First-principles data

Rb2AgBiBr6 (I4/m) | DFT-r2SCAN | ion-clamped dielectric constant 4.36
ReVO₆ (C2, No. 5) | DFT-r2SCAN | ion-clamped dielectric constant 5.72 | wavenumber of the softest optical phonon -16 cm-1 | highest Γ-point phonon frequency including LO–TO splitting 1040 cm-1 | highest principal index of refraction 2.71 | maximum principal value of the vanadium Born effective charge tensor 8.98 e
ScC₂O₃ (C2/m, No. 12) | DFT-r2SCAN | ion-clamped dielectric constant 3.66
BiSn2Se3Br (Cm) | DFT-r2SCAN | ion-clamped dielectric constant 13.29
Be₂LiKF₆ (C2/c, No. 15) | DFT-r2SCAN | ion-clamped dielectric constant 1.94
BeSrRbF₅ (P3m1, No. 156) | DFT-r2SCAN | ion-clamped dielectric constant 2.11 | frequency of the softest optical mode at the Brillouin-zone center 70 cm-1 | highest Γ-point phonon frequency including LO–TO splitting 962 cm-1 | average frequency of the IR-active modes 106 cm-1
Hg₂SCN (P-1, No. 2) | DFT-r2SCAN | ion-clamped dielectric constant 9.05
β-PbO (Pbcm) | DFT-r2SCAN | ion-clamped dielectric constant 5.73 | frequency of the softest optical mode at the Brillouin-zone center 38 cm-1 | highest Γ-point phonon frequency including LO–TO splitting 529 cm-1 | average frequency of the IR-active modes 39 cm-1
Ti₂Nd₂O₇ (I4/mmm, No. 139) | DFT-r2SCAN | ion-clamped dielectric constant 5.06 | frequency of the softest optical mode at the Brillouin-zone center 73 cm-1 | highest Γ-point phonon frequency including LO–TO splitting 1044 cm-1 | average frequency of the IR-active modes 240 cm-1
Li3NbO4 (Pmn21) | DFT-r2SCAN | ion-clamped dielectric constant 3.07 | frequency of the softest optical mode at the Brillouin-zone center 116 cm-1 | highest Γ-point phonon frequency including LO–TO splitting 867 cm-1 | average frequency of the IR-active modes 456 cm-1
delafossite ScCuO₂ (R-3m, No. 166) | DFT-r2SCAN | ion-clamped dielectric constant 5.51 | frequency of the softest optical mode at the Brillouin-zone center 138 cm-1 | highest Γ-point phonon frequency including LO–TO splitting 747 cm-1 | average frequency of the IR-active modes 311 cm-1
tetragonal BiOI (P4/nmm, No. 129) | DFT-r2SCAN | ion-clamped dielectric constant 6.86